Calculations on the gas-phase reaction SF2 → SF + F with r²SCAN-D4//PBE0-D3(BJ) (remark: not checked against measurements) yield a bond dissociation enthalpy at 298 K of 371.0 kJ/mol.
Calculations on the gas-phase reaction TiCl3(OMe) → TiCl3 + OMe with ωB97M-V//PBE0-D3(BJ) (remark: not checked against measurements; unsure, as CCSD(T) disagrees) yield a bond dissociation enthalpy at 298 K of 367.2 kJ/mol, a Gibbs energy of reaction at 298 K and 1 bar of 318 kJ/mol, a Gibbs energy of reaction at 500 K and 1 bar of 283 kJ/mol and a Gibbs energy of reaction at 700 K and 1 bar of 248 kJ/mol.